First-principles data

WC run on wurtzite BAs (P6_3mc), (0001) in-plane biaxial strain of +1% finished: ΔE vs. the undeformed cell = 2.878 meV atom⁻¹, mean in-plane stress σ∥ (positive = tensile) = 3.720 GPa